Simulation summary

According to DFT-PBEsol, a neutral missing C atom (v_C) (next to 1 Ta and 5 Ti) in TaTi4C5 [I4/m, no. 87] (30-atom supercell, elemental reference states) has an E_f of 0.6 eV.

According to r2SCAN+D3(BJ)-ATM, SnN2 [Pa-3, no. 205] has a calculated largest gap near E_F of 1.649 eV and a calculated HOMO-LUMO energy gap ΔE_HL of 1.649 eV.

According to MS2, Mg3PtPd2Zn3 [P-62m, no. 189] has a D(E) averaged from about 0.4 eV below to about 0.4 eV above E_F of 0.335 states/eV per atom.

According to PET-MAD-S 1.6 (machine-learned potential), NbRhAu [I4mm, no. 107] has a lowest ω_opt(Γ) (< 0 if imaginary) of 125.8 cm-1.

According to DFT-r2SCAN, La6NbO12 [R-3, no. 148] has a calculated band gap of 0.0 eV.

At the DFT-PBEsol level, Pd10Pb2BiSb [I4/mmm, no. 139] shows a D(E) averaged from about 0.4 eV below to about 0.4 eV above E_F of 0.377 states/eV per atom and a formation energy referenced to the P4/mmm phases of Pd5PbSb and Pd5PbBi of 6.200 meV atom⁻¹.

According to DFT-r2SCAN, a neutral missing Au atom (v_Au) in Mg8AuAl2 [Immm, no. 71] (44-atom simulation cell) has a D(E) averaged from about 0.4 eV below to about 0.4 eV above E_F of 0.335 states/eV per atom.

At the DFT-PBEsol level, the (110) surface of ordered GeS0.5Te0.5 [P21/m, no. 11] (t_film = 6.6 Å) shows a surface energy σ of 0.3 J/m².

According to DFT-HSE06, the (10-11) surface of Sn4SbP2 [R-3m, no. 166] (t_film = 3.5 Å) has a calculated band gap of 0.0 eV.

According to DFT-r2SCAN, B on the C site (B_C) (site 2 of 2) in Ti8C3N4 [C2/m, no. 12] (1/6 substitution) has an a-axis length of 8.545 Å, a length of lattice vector b of 8.559 Å, a length of lattice vector c of 6.041 Å, an average nearest-neighbor distance at the 6-coordinate dopant site of 2.163 Å and a relative change in volume per atom of 0.739 %.

According to LDA+U, the (100) surface of NaCoNi2O6 [C2/m] (9.3 Å film) (remark: doubtful: it includes the strain energy of another functional's geometry) has a surface energy σ of 1.9 J/m².

According to BEEF-vdW, Ga substituting for Zn (9-fold site) in Y3Zn4Al7 [C2/m] (1 in 12) (remark: doubtful: it includes the strain energy of another functional's geometry) has a substitutional energy of -0.1 eV.

According to r2SCAN+rVV10, a 2D sheet of MnSnSe4 [P2/m, no. 10] (3 layers thick) has a calculated band gap of 0.0 eV.

According to mBEEF, the (010) surface of Ag2GeTe3 [Cc] (13.3 Å film) (remark: doubtful: it includes the strain energy of another functional's geometry) has a surface energy σ of 0.3 J/m².

At the r2SCAN+D3(BJ) level, Bi2Sb4Se3Te6 [Cm, no. 8] shows a hole effective mass (harmonic mean over directions) of 0.127 m0.

According to DFT-r2SCAN, RhCo4 [R-3m, no. 166] has a total magnetic moment per atom of 1.7 μ_B/atom.